wurtzite-structure GaN alloyed with Sc at 16.7% cation-site occupancy, Sc atoms filling entire columns along c, Ga40Sc8N48 periodic cell, no epitaxial constraint, relaxed lattice by HSE06 hybrid DFT (remark: this method missed its lab check) -> calculated energy gap (counting any defect levels) 3.57 eV
amorphous InGaZnO4, O atom (bonded to 1 In, 1 Ga and 1 Zn; 2.80 Å from the defect) at an O vacancy holding one H (charge -1; as H on metal; the missing O was bonded to 3 In and 1 Zn; nearest metals Zn at 1.5 Å, Zn at 1.7 Å, Zn at 1.8 Å, Zn at 2.4 Å and Zn at 3.2 Å) by LAK on r2SCAN geometries (remark: such values missed their lab check; a learned potential made the glass; metals trap two of the electrons, and in HSE06 such forms are almost never as stable as charge +1; includes a lasting rearrangement of the glass) -> ¹⁷O quadrupolar coupling constant C_Q 4.02 MHz
perovskite phase of SrTiO3, (110) film clamped to the lattice of CaRuO3, space group Imm2, pseudocubic axes a ≤ b by r2SCAN+rVV10 (remark: not checked against measurements) -> a-axis lattice constant 3.884 Å, length of lattice vector b 3.885 Å, unit-cell edge length c 3.816 Å, volume per formula unit 57.56 Å³, mean octahedron–anion–octahedron bond angle 170.2 degrees, largest deviation of α, β or γ from 90° 2.0 degrees
Ba-substituted polar orthorhombic ZrO2 with Ba on 3.12% of cation sites and 1.56% of the O sites vacant to compensate it, (001) film, 0% biaxial strain, Zr31BaO63 SQS cell, homogeneous polarization switching with polar and spacer layers interchanged by DFT (PBEsol) (remark: the same calculation in r2SCAN+rVV10 missed its lab check; real films switch at far lower fields) -> Ec,int from the path's maximum slope, forward direction 9.4 MV/cm, intrinsic Ec from the steepest slope of the path (backward) 7.3 MV/cm
Si(110), with one H on each top Si atom versus amorphous HfO2 with 6.7 OH per nm², initial uptake of MoO2Cl2 after the inhibitor butanethiol (100 Pa; a full layer wherever it stays), precursor at 10 Pa by transition-state theory on HSE06-D3(BJ)//r2SCAN+rVV10 (no better than guessing on published processes) (remark: r2SCAN+rVV10 missed its lab check on sticking probabilities; first steps on ideal surfaces, not a film's selectivity; one patch of a glass that a learned potential made; the limits are for a further step that takes 1 s or no time; this approach missed its lab check on selectivity; uptake on H-terminated Si(110) is rough) -> lower limit of log10 of the uptake rate on H-terminated Si(110) over that on HfO2 (250 °C) -7.5, lower limit of log10 of the uptake rate on H-terminated Si(110) over that on HfO2 (400 °C) -6.7, upper limit of log10 of the uptake rate on H-terminated Si(110) over that on HfO2 (250 °C) -4.8, upper limit of log10 of the uptake rate on H-terminated Si(110) over that on HfO2 (400 °C) -3.7
the gas-phase reaction MoO2Br2 + cyclo[NHSiH2NHSiH2] → MoO(cyclo[NSiH2NHSiH2])(OH)Br2, second reactant: a molecular model of a silazane ring of two Si; surface modeled: silicon nitride by transition-state theory with Eckart tunneling on ωB97M-V//ωB97X-D3(BJ) (remark: not checked against measurements; a structure keeps a stray imaginary mode) -> log10 P_rxn (per collision, T = 100 °C, high-pressure limit) -19.7, log10 P_rxn (per collision, T = 200 °C, high-pressure limit) -16.9, log10 P_rxn (per collision, T = 300 °C, high-pressure limit) -15.0, log10 P_rxn (per collision, T = 400 °C, high-pressure limit) -13.7
monoclinic (P21/c) Hf0.5Zr0.5O2 with La on 6.25% of the cation sites, Sc on 6.25% of the cation sites and compensating vacancies on 3.12% of the O sites, stress-free, one quasi-random Hf14Zr14La2Sc2O62 cell by DFT-LDA (remark: not checked against measurements) -> mean electronic dielectric constant 5.06
gaseous PO⁺, singlet, cation of: phosphorus monoxide by ωB97X-D3(BJ) -> P–O separation 1.418 Å